First-principles data

1. AuInZr (space group F-43m), (110)-oriented surface, 15.9 Å slab: r2SCAN+SOC electron work function 4.14 eV
2. Mo5Ta (space group P-3m1), (10-10)-oriented surface, 7.7 Å slab: HSEsol+SOC electron work function 4.26 eV
3. Au2BiIn2 (space group Cmc21), (100)-oriented surface, 8.6 Å slab: r²SCAN electron work function 4.28 eV
4. CuPt3, film, in (110) orientation,, thickness ≈ 10 Å, indexed as {100} in the underlying cubic cell, Ni substituted for the outermost Pt: HSE06 (remark: doubtful) electron work function 4.13 eV
5. Co2Fe3Ni7 (space group C2), (001)-oriented surface, 12.1 Å slab: BEEF-vdW electron work function 5.21 eV
6. Al4Si (space group I4/m), (101)-oriented surface, 13.5 Å slab: TM electron work function 4.19 eV
7. Y4Ag3Zn (space group P4/mmm), (110) surface, 10.1 Å film: HISS electron work function 3.43 eV
8. Au4Ti (space group I4/m), (100)-oriented surface, 6.5 Å slab: PBEsol electron work function 5.15 eV
9. 1T-SSeTi, free-standing 2D crystal, 2-layer-thick film: LDA (remark: doubtful) electron work function 5.74 eV
10. Hf3InTi2 (space group Cmmm), (010)-oriented surface, 19.8 Å slab: r²SCAN electron work function 4.01 eV
11. InNi2Y (space group P63/mmc), (10-10)-oriented surface, 11.3 Å slab: r²SCAN electron work function 3.47 eV
12. S2SeY4 (space group R-3m), (10-11)-oriented surface, 10.0 Å slab: r²SCAN electron work function 3.36 eV
13. Mg4Sc5Al (space group P4/mmm), (110) surface, 5.0 Å film: r²SCAN electron work function 3.68 eV
14. CuIn2Ni2, film, in (11-20) orientation,, thickness t ≈ 8 Å (ordered-cell indices), Sn substitution at the outermost In sites: PBEsol electron work function 4.59 eV
15. HfMgNiZn (space group F-43m), (110)-oriented surface, 8.9 Å slab: r2SCAN+rVV10 electron work function 4.15 eV
16. AlY2Zn (space group Fm-3m), (110)-oriented surface, 10.0 Å slab: PBEsol electron work function 3.64 eV
17. Al8In (space group I4/mmm), (001)-oriented surface, 4.0 Å slab: TASK electron work function 4.37 eV
18. Ga6La2Ni (space group Fm-3m), (110)-oriented surface, 6.2 Å slab: r²SCAN electron work function 3.84 eV
19. N4Nb3V (space group P3m1), (11-20)-oriented surface, 7.8 Å slab: HSE12+SOC electron work function 3.82 eV
20. L21 Cu2InZr, (110)-oriented surface, 4.5 Å slab: r²SCAN electron work function 4.12 eV
21. PTe2Y3 (space group P-3m1), (10-10)-oriented surface, 10.7 Å slab: PBEsol electron work function 3.37 eV
22. Au2Mg3Pt (space group P4/mmm), (110)-oriented surface, 4.5 Å slab: r²SCAN electron work function 3.79 eV
23. C4MoTi2W (space group C2/m), (010)-oriented surface, 4.6 Å slab: r²SCAN electron work function 4.24 eV
24. BaIn (space group Cmcm), (001)-oriented surface, 11.0 Å slab: HSE06 electron work function 2.51 eV